DFT results

formula; space group; system; method; remark; result
OH-terminated α-cristobalite SiO₂(101) with 4.9 single Si-OH groups per nm²; -; "band of the Si-O stretch of OH bonded to Si (mixed with the motion of the slab's own bonds; the higher in wavenumber of 2 such; one mode per cell) at the reacting site after the step Mg-O-H* + HfCl4 → Mg-O-HfCl3* + HCl (earlier: MgCp2 binds at O-H and loses Cp as CpH, then H2O replaces the grafted group's Cp with OH, releasing CpH), computational cell 1.6 nm² in area"; GGA-PBEsol; "such values missed their lab check in r2SCAN+rVV10; the product may have lower forms"; harmonic wavenumber 973 cm-1
4H-SiC; P6₃mc; boron–boron defect pair (B_Si–B_Si), 4H polytype, charge 0, C1 symmetry, local vibrational mode: the highest of 4, mainly a stretch of C-B; r2SCAN meta-GGA; may lie within the host's longitudinal optical band; "harmonic wavenumber 970 cm-1; harmonic wavenumber (¹⁰B in place of ¹¹B at both of the defect's B) 991 cm-1"